Calculated properties

Task: estimate the r2SCAN with semicore states result for a Zn atom (bonded to 4 O at 1.90 to 2.03 Å) in underdense amorphous InGaZnO4 of density 4.75 g/cm³ (defect-free, melt-quenched sample 2) (remark: such values missed their lab check; a learned potential made the glass).
Answer: quadrupole coupling C_Q of ⁶⁷Zn 20.0 MHz

Q: What does HSE06 on r2SCAN geometries give for a Zn atom (bonded to 4 O at 1.83 to 2.10 Å) in amorphous In-Ga-Zn-O (In:Ga:Zn = 1:3:6) (defect-free, melt-quenched sample 4) (remark: such values missed their lab check; a learned potential made the glass)?
A: The quadrupole coupling C_Q of ⁶⁷Zn is -29.1 MHz.